DFT results

r²SCAN+rVV10 gives monoclinic NiPd3Se8 (No. 12) an elastic constant (C46) of -11.7 GPa.
r²SCAN+U gives triclinic SrZnMn(PO4)2 (No. 2) an elastic constant (C44) of 47.9 GPa, an elastic constant (C55) of 40.9 GPa, an elastic constant (C66) of 46.5 GPa, an elastic constant (C14) of 11.9 GPa, an elastic constant (C15) of 15.3 GPa and an elastic constant (C16) of 7.5 GPa.
r2SCAN meta-GGA predicts that Ti3Cu2Au2 (I4/mmm) has an elastic constant (C11) of 204 GPa, an elastic constant (C12) of 140 GPa, an elastic constant (C13) of 120 GPa, an elastic constant (C33) of 249 GPa, an elastic constant (C44) of 89.0 GPa and an elastic constant (C66) of 121 GPa.
r2SCAN meta-GGA predicts that monoclinic CaSiO3 (No. 15) has an elastic constant (C46) of -2.2 GPa.
r2SCAN meta-GGA predicts that orthorhombic V6GaSi (No. 38) has an elastic constant (C44) of 88.8 GPa, an elastic constant (C55) of 64.9 GPa and an elastic constant (C66) of 114 GPa.
r2SCAN meta-GGA predicts that trigonal ScRu3Sn2 (No. 164) has an elastic constant (C11) of 327 GPa, an elastic constant (C12) of 123 GPa, an elastic constant (C13) of 119 GPa, an elastic constant (C33) of 332 GPa, an elastic constant (C44) of 102 GPa and an elastic constant (C14) of -5.5 GPa.
r²SCAN+U gives triclinic BaCo2(P2O7)2 (No. 2) an elastic constant (C11) of 95.0 GPa, an elastic constant (C12) of 25.4 GPa, an elastic constant (C13) of 51.5 GPa, an elastic constant (C22) of 148 GPa, an elastic constant (C23) of 22.6 GPa and an elastic constant (C33) of 80.9 GPa.
r2SCAN meta-GGA gives hexagonal GdCu5 an elastic constant (C11) of 172 GPa, an elastic constant (C12) of 90.2 GPa, an elastic constant (C13) of 91.8 GPa, an elastic constant (C33) of 202 GPa and an elastic constant (C44) of 47.4 GPa.
r2SCAN meta-GGA gives orthorhombic Zr3Pt3Zn2Al (No. 38) an elastic constant (C44) of 58.5 GPa, an elastic constant (C55) of 76.6 GPa and an elastic constant (C66) of 77.8 GPa.
r2SCAN meta-GGA predicts that tetragonal UNi4P2 (No. 136) has an elastic constant (C11) of 242 GPa, an elastic constant (C12) of 159 GPa, an elastic constant (C13) of 146 GPa, an elastic constant (C33) of 307 GPa, an elastic constant (C44) of 87.0 GPa and an elastic constant (C66) of 93.1 GPa.
r²SCAN+U predicts that tetragonal Sr3TiVO7 (No. 107) has an elastic constant (C11) of 276 GPa, an elastic constant (C12) of 75.2 GPa, an elastic constant (C13) of 91.5 GPa, an elastic constant (C33) of 277 GPa, an elastic constant (C44) of 71.5 GPa and an elastic constant (C66) of 99.7 GPa.
r²SCAN+rVV10 gives monoclinic Na2In2SeS3 (No. 5) an elastic constant (C11) of 43.2 GPa, an elastic constant (C12) of 28.3 GPa, an elastic constant (C13) of 22.7 GPa, an elastic constant (C22) of 62.9 GPa, an elastic constant (C23) of 28.9 GPa and an elastic constant (C33) of 58.4 GPa.